DFT results

When the recoil ejection of HfBr2 from the surface of reconstructed clean monoclinic HfO₂(001) in which each replaced O then gave way to 2 Br, at 2.8 per nm² (Hf at z_top − 2.47 Å (z_top = highest atom), HfBr₂ kicked as one unit along the outward normal with its shared ligands, bonded to the surface via 3 Hf-O and 2 Br-Hf, A = 1.06 nm², T = 0 K, 11.77 eV recoil, single trajectory) is calculated with r2SCAN molecular dynamics (remark: may be off, as the trajectory didn't conserve energy well), the increase in potential energy at t = 284.03 fs is 7.78 eV and the increase in potential energy at t = 380.03 fs is 8.56 eV.

We ran PBEsol ΔSCF on r2SCAN+rVV10 geometries on a C atom (bonded to O and Co, and to Si of the surface) of intact adsorbed dicobalt hexacarbonyl tert-butylacetylene on bare NiSi(010), in the setting Pnma, whose b is the shortest axis (coverage 0.44 per nm²) (remark: not checked against measurements; the thin slab distorts; the surface is metastable, as it has a lower form; partly dissociated, with a bond stretched by over 18%; a bond of the surface opens) and found that its core-level C 1s binding-energy shift (relative to C bonded to O and Co in gaseous CCTBA, a mean over 6 such atoms, after adding the adsorbate-free surface's work function) is -3.12 eV.